First-principles data

SnPt3Se8 (space group P-3m1) | GFN1-xTB (tight binding) | DOS within ~0.4 eV of E_F: 0.434 states/eV per atom
Zr2TiIr2In3 (space group Amm2) | PBEsol | E_f: -0.59 eV/atom
Ti5Ga2Sn (space group Fmmm), Al substituting for Sn, 1 in 4 | r²SCAN | ΔE_sub: 0.50 eV
Zr6N6TeS2 (space group P-31m) | PET-OMAD-S (machine-learned potential) | V/N: 15.0 Å^3/atom
MnNi4Ge, (100)-oriented film, about 11 Å thick (on the ordered crystal's own axes) | HSE06 | calculated E_g: 0.00 eV
HfBC (space group P-6m2) | LAK | DOS within ~0.4 eV of E_F: 0.301 states/eV per atom
Ti5Al2N3 (space group R-3m), neutral titanium vacancy (site 1 of 3), 40-atom cell | r²SCAN+rVV10 | DOS within ~0.4 eV of E_F: 0.425 states/eV per atom
Mg6Rh2Pt (space group P-3m1), copper-for-rhodium substitution, 1 in 8 | LDA | DOS within ~0.4 eV of E_F: 0.371 states/eV per atom